DFT results

With r²SCAN, we obtain for Lu3Ni2Pb4 [P-6, No. 174] a density of 11.96 g/cm³, an energy above competing phases of 99 meV/atom, a cohesive energy of 4.04 eV/atom and a states at Fermi level of 0.58 per eV per atom.

Calculations on Lu5Nb3Ir6B4 [Pmmm, No. 47] with r²SCAN yield a density of 14.28 g/cm³, an energy above competing phases of 56 meV/atom, a cohesive energy of 6.89 eV/atom and a states at Fermi level of 0.37 per eV per atom.

Calculations on Lu2PtS4 [Cmmm, No. 65] with r²SCAN yield a density of 7.60 g/cm³ and a cohesive energy of 5.40 eV/atom.

Calculations on MgNi2H5 [Cmmm, No. 65] with r²SCAN yield a density of 4.36 g/cm³, an energy above competing phases of 5 meV/atom, a cohesive energy of 2.98 eV/atom and a states at Fermi level of 0.18 per eV per atom.

Calculations on NaIr2Si2 [I4/mmm] (no spin) with r²SCAN yield a density of 9.48 g/cm³, a cohesive energy of 5.60 eV/atom and a states at Fermi level of 0.445 per eV per atom.

With r²SCAN, we obtain for GdSc2B6 [P6/mmm, No. 191] a density of 5.27 g/cm³, a cohesive energy of 6.20 eV/atom and a states at Fermi level of 0.33 per eV per atom.

With r²SCAN, we obtain for TlCuF3 [P4/mmm, No. 123] a density of 7.80 g/cm³, an energy above competing phases of 36 meV/atom and a cohesive energy of 3.60 eV/atom.

With r²SCAN, we obtain for Ta8C7 [Fm-3m, No. 225] (no spin) a density of 14.52 g/cm³, a cohesive energy of 8.47 eV/atom and a states at Fermi level of 0.34 per eV per atom.

Calculations on LiAuSe [Fddd, No. 70] with r²SCAN+rVV10 yield a density of 7.46 g/cm³, an energy above competing phases of 41 meV/atom and a cohesive energy of 3.41 eV/atom.

With r²SCAN+rVV10, we obtain for PbSn2Br6 [R-3, No. 148] a density of 4.80 g/cm³, an energy above competing phases of 44 meV/atom and a cohesive energy of 2.97 eV/atom.

Calculations on Ti3ReFe4 [Im-3m] with DFT-LDA yield a density of 9.48 g/cm³ and a states at Fermi level of 1.00 per eV per atom.

With r²SCAN+rVV10, we obtain for LiBaBi [P4/nmm, No. 129] a density of 6.07 g/cm³, an energy above competing phases of -69 meV/atom and a cohesive energy of 3.16 eV/atom.

With r²SCAN, we obtain for Cs2TlSbI6 [R-3, No. 148] a density of 4.55 g/cm³ and a cohesive energy of 2.39 eV/atom.

Calculations on Sr2VO3Cl [Pmmn, No. 59] with r²SCAN+U+rVV10 yield a density of 4.69 g/cm³.

With r²SCAN, we obtain for AgAsTeO6 [P312] a density of 5.82 g/cm³ and a cohesive energy of 3.77 eV/atom.

Calculations on Rb2ReBr6 [Fm-3m, No. 225] with r²SCAN+rVV10 yield a density of 4.91 g/cm³, an energy above competing phases of -122 meV/atom and a cohesive energy of 3.28 eV/atom.

With r²SCAN, we obtain for CsCuZn2Se3 [P2221] a density of 5.24 g/cm³, an energy above competing phases of 62 meV/atom and a cohesive energy of 2.97 eV/atom.

Calculations on Lu3RhAg2Al3 [P-62m, No. 189] with r²SCAN yield a density of 8.67 g/cm³, a cohesive energy of 4.47 eV/atom and a states at Fermi level of 0.673 per eV per atom.

Calculations on cubic LaCoO3 [Pm-3m] with r²SCAN+U yield a density of 7.48 g/cm³. Experimentally, LaCoO3 (R-3c) has a density of 7280 kg/m³ (298 K, theoretical density from lattice constants).

Calculations on SbF3 [I-43m, No. 217] with r²SCAN+D4 yield a density of 3.65 g/cm³ and an energy above competing phases of 43 meV/atom. In the lab, SbF3 (orthorhombic, Ama2) shows a density of 4.38 g/cm³ (298 K).

With r²SCAN+rVV10, we obtain for K2Te3 [Cmc21, No. 36] a density of 4.15 g/cm³, an energy above competing phases of 12 meV/atom and a cohesive energy of 2.72 eV/atom.

With r²SCAN+rVV10, we obtain for SbSeI [P3m1, No. 156] a density of 5.53 g/cm³, an energy above competing phases of 47 meV/atom and a cohesive energy of 2.64 eV/atom. Experiment gives SbSeI (Pnma) a density of 5.88 g/cm³ (298 K, X-ray).

With r²SCAN+rVV10, we obtain for Ni2FeTaO6 [R3, No. 146] a density of 7.28 g/cm³, an energy above competing phases of 34 meV/atom and a cohesive energy of 6.02 eV/atom.

With r²SCAN, we obtain for Co3BeGa2 [P4/mmm, No. 123] a density of 8.54 g/cm³, a cohesive energy of 4.11 eV/atom and a states at Fermi level of 0.29 per eV per atom.